Q: What does PBEsol give for N at the O position (N_O) (site 3 of 3) in monoclinic LiRuPb₂O₆ (P2₁/c, #14) (1 in every 24 substituted)?
A: The DOS within ~0.4 eV of E_F is 0.360 states/eV per atom, the DOS spin polarization near E_F is 6.59 %, the net spin magnetic moment per cell is 2.345 μ_B and the maximum site-projected spin moment is 0.588 μ_B.

Q: What does r2SCAN give for monoclinic Au₃Sn₄ (C2/m, #12)?
A: The average volume per atom is 24 Å³/atom.

Q: What does r2SCAN+D3(BJ) give for hexagonal Zr₃SnTe₈ (P6₃mc, #186)?
A: The DOS within ~0.4 eV of E_F is 0.342 states/eV per atom.

Task: estimate the PBEsol result for a (112̄0)-oriented trigonal CsCdBiBr₆ surface (P312, #149) (10.9-Å-thick slab).
Answer: surface formation energy 0.1 J m-2

Q: What does r2SCAN+D3(BJ) give for triclinic SbGaTe₃ (P1̄, #2)?
A: The length of lattice vector a is 4.231 Å, the unit cell dimension b is 6.888 Å and the cell length c is 11.54 Å.

Task: estimate the LDA result for Ti4Co3Pd (R-3m).
Answer: DOS within ~0.4 eV of E_F 1.396 states/eV per atom, DOS spin polarization near E_F 0.66 % and maximum site-projected spin moment 0.207 μ_B

Q: What does rVV10 give for neutral Au on the Sn site (Au_Sn) in tetragonal Pd₉AuSn₂ (P4/mmm, #123) (vs. pure elements, 24 atoms/cell) (remark: doubtful: it includes the strain energy of another functional's geometry)?
A: The defect formation energy is 1.3 eV.

Task: estimate the vdW-DF-C09 result for Lu at the Mo position (Lu_Mo) in D019 MoIr₃ (1 in every 6 substituted).
Answer: DOS within ~0.4 eV of E_F 0.555 states/eV per atom